Calculated properties

With MACE-MPA-0 (machine-learned potential), we obtain for AgCuO4S in No. 82 an average volume per atom of 14.3 Å³ per atom.
With HSE06 hybrid DFT, we obtain for CsNaZn2P2 in P-3m1 a calculated energy band gap of 1.34 eV.
Calculations on PbCd2Te3 in Cc with r2SCAN meta-GGA yield an effective mass of electrons of 0.39 m0.
Calculations on O8Ta2W in No. 8 with LAK yield a calculated energy band gap of 2.28 eV.
Calculations on Al5As3GaP3 in No. 156 with HSE06 hybrid DFT (remark: doubtful: it includes the strain energy of another functional's geometry) yield an enthalpy of formation of -0.64 eV/atom.
Calculations on LiPSr in No. 187 (biaxial ε∥ = +1.2%, (11-20) plane) with DFT-LDA (remark: without LO-TO splitting) yield a top zone-centre optical mode of 446 cm^-1.
With HSE06 hybrid DFT, we obtain for Mg6O7Zn in No. 139 (biaxial ε∥ = +1.6%, (110) plane) a calculated smallest direct gap of 5.309 eV.
Calculations on ordered Ga0.25Al0.75P0.25Sb0.75 in No. 6 with mBJ (remark: doubtful) yield an effective mass of electrons of 0.24 m0.